DFT results

- gallium monosulfide (GaS), two-dimensional (2D) nanosheet: PBE0@PBE electron affinity (EA) 3.10 eV
- monoclinic calcium zirconium cobalt silicide CaZrCo4Si4 (space group #12): r2SCAN DOS within ~0.2 eV of EF 0.457 states/eV per atom
- orthorhombic Pt-Ag-Mg-Pb compound Pt4Ag4Mg3Pb (space group #25): PBE (remark: doubtful: it includes the strain energy of another functional's geometry) mixing enthalpy with respect to Imma PtAgPb and Imma PtAgMg -9.665 meV atom⁻¹
- monoclinic GaIn4P2Sb3 (space group #8), neutral P-site vacancy (next to 4 In), 30-atom cell, μi = μi(pure element): PBE+D3(BJ) (remark: doubtful: it includes the strain energy of another functional's geometry) defect formation energy 2.24 eV
- ZrSiS (space group P4/nmm): r2SCAN lattice constant a 3.549 Å, c-axis lattice parameter 8.143 Å; vs measured: a = 3.55, c = 8.07 Å (PbFCl type, X-ray diffraction)
- cubic aluminium arsenide, (110)-oriented surface, film thickness 4.0 Å: r2SCAN ionisation energy 5.95 eV; vs measured: AlAs (F-43m): ionisation energy = 6 eV
- trigonal Ga3In3PAs5 (space group #156): PBE+D3(BJ) (remark: doubtful: it includes the strain energy of another functional's geometry) formation energy from the elements -0.23 eV atom⁻¹
- c-boron monoarsenide, neutral interstitial As, cell size N_atoms = 32: PBEsol (remark: doubtful: the moment doesn't fit the electron count, so bands are partly filled on this k-mesh) total magnetization of the cell 0.823 μ_B, largest on-site spin moment 0.132 μ_B
- trigonal ZnCdSSe (space group #156), (11-20)-oriented surface, film thickness 8.1 Å: PBEsol surface energy γ 0.37 J/m2
- iron(III) vanadate-II, Sn replacing vanadium, 1 in every 6 substituted: vdW-DF-cx (remark: not the ground state; doubtful: it includes the strain energy of another functional's geometry) energy of substitution 5.00 eV
- GaBSb2 (space group R3m), neutral Sb-on-Ga antisite, 28-atom cell, from the pure elements: PBEsol defect formation energy 1.97 eV
- dibismuth tritelluride (Bi2Te3), two-dimensional (2D) nanosheet: HSE06 calculated largest energy gap near the Fermi level 1.440 eV, calculated ε(lowest unoccupied) − ε(highest occupied) 1.440 eV
- tetragonal tetrapalladium sulfide (Pd4S) (space group #114): PBE+rVV10L DOS within ~0.2 eV of EF 0.515 states/eV per atom
- alpha-molybdenum(IV) telluride, at a (0001) biaxial strain of +2%: rev-vdW-DF2 lattice constant a 3.604 Å; vs measured: unstrained MoTe2 (2H, P63/mmc): a = 3.519, c = 13.964 Å (slightly Te-deficient, MoTe2-x with x 0.01-0.1)
- tetragonal Mn-Fe-Pt-Ni compound MnFePtNi (space group #99): PBEsol DOS within ~0.2 eV of EF 0.756 states/eV per atom, average vF 3.540 10⁵ m/s, spin polarization near the Fermi level -35.71 %, largest on-site spin moment 3.334 μ_B
- Y3Th (space group Pm-3m): PET-MAD-S 1.6 (machine-learned potential) formation energy from the elements 0.04 eV atom⁻¹